| formula | space group | theory | K0 [GPa] |
|---|---|---|---|
| ScZrIr2 | P4/mmm | DFT (PBEsol) | 186 |